formula; theory; result
InAs0.8125Sb0.1875/In0.125Al0.875As0.4375Sb0.5625 heterojunction, pseudomorphic on In0.75Al0.25As(001); HSE06 + SOC; "E_c(In0.125Al0.875As0.4375Sb0.5625) - E_c(InAs0.8125Sb0.1875) 1.13 eV; E_v(InAs0.8125Sb0.1875) - E_v(In0.125Al0.875As0.4375Sb0.5625) 0.262 eV; calculated band gap E_g of InAs0.8125Sb0.1875 0.111 eV; calculated band gap E_g of In0.125Al0.875As0.4375Sb0.5625 1.51 eV"
Si0.125Ge0.875/Si0.375Ge0.625 heterojunction, pseudomorphic on Si0.5Ge0.5(001); HSE06 + SOC; "E_c(Si0.375Ge0.625) - E_c(Si0.125Ge0.875) -0.102 eV; E_v(Si0.125Ge0.875) - E_v(Si0.375Ge0.625) 0.261 eV; calculated band gap E_g of Si0.125Ge0.875 0.777 eV; calculated band gap E_g of Si0.375Ge0.625 0.936 eV"
In0.5Al0.125Ga0.375As/In0.3125Al0.6875As0.875P0.125 heterojunction, pseudomorphic on InP(001); HSE06 + SOC; "E_c(In0.3125Al0.6875As0.875P0.125) - E_c(In0.5Al0.125Ga0.375As) 0.696 eV; E_v(In0.5Al0.125Ga0.375As) - E_v(In0.3125Al0.6875As0.875P0.125) 0.243 eV; calculated band gap E_g of In0.5Al0.125Ga0.375As 0.825 eV"
In0.0625Ga0.9375As0.5625Sb0.4375/In0.5625Al0.4375As0.9375Sb0.0625 heterojunction, pseudomorphic on InP(001); HSE06 + SOC; "E_c(In0.5625Al0.4375As0.9375Sb0.0625) - E_c(In0.0625Ga0.9375As0.5625Sb0.4375) 0.00801 eV; E_v(In0.0625Ga0.9375As0.5625Sb0.4375) - E_v(In0.5625Al0.4375As0.9375Sb0.0625) 0.515 eV; calculated band gap E_g of In0.0625Ga0.9375As0.5625Sb0.4375 0.648 eV; calculated band gap E_g of In0.5625Al0.4375As0.9375Sb0.0625 1.17 eV"
β-Ga2O3/β-Al1.5Ga0.5O3 heterojunction, pseudomorphic on β-Al0.5Ga1.5O3(−201); a dielectric-dependent hybrid + SOC; "E_c(β-Al1.5Ga0.5O3) - E_c(β-Ga2O3) 1.24 eV; calculated band gap E_g of β-Ga2O3 5.16 eV; calculated band gap E_g of β-Al1.5Ga0.5O3 6.79 eV"
In0.6875Ga0.3125As/Al0.625Ga0.375As0.75Sb0.25 heterojunction, pseudomorphic on In0.25Ga0.75As(001); HSE06 + SOC; "E_c(Al0.625Ga0.375As0.75Sb0.25) - E_c(In0.6875Ga0.3125As) 0.992 eV; E_v(In0.6875Ga0.3125As) - E_v(Al0.625Ga0.375As0.75Sb0.25) 0.129 eV; calculated band gap E_g of In0.6875Ga0.3125As 0.505 eV; calculated band gap E_g of Al0.625Ga0.375As0.75Sb0.25 1.62 eV"
β-Al0.5Ga1.5O3/β-Al1.5Ga0.5O3 heterojunction, pseudomorphic on β-AlGaO3(001); a dielectric-dependent hybrid + SOC; "E_c(β-Al1.5Ga0.5O3) - E_c(β-Al0.5Ga1.5O3) 0.989 eV; calculated band gap E_g of β-Al0.5Ga1.5O3 5.66 eV; calculated band gap E_g of β-Al1.5Ga0.5O3 6.91 eV"
GaAs0.3125Sb0.6875/In0.375Al0.5625Ga0.0625As heterojunction, pseudomorphic on In0.25Al0.75As(001); HSE06 + SOC; "E_c(In0.375Al0.5625Ga0.0625As) - E_c(GaAs0.3125Sb0.6875) -0.0845 eV; E_v(GaAs0.3125Sb0.6875) - E_v(In0.375Al0.5625Ga0.0625As) 0.993 eV; calculated band gap E_g of GaAs0.3125Sb0.6875 0.720 eV; calculated band gap E_g of In0.375Al0.5625Ga0.0625As 1.63 eV"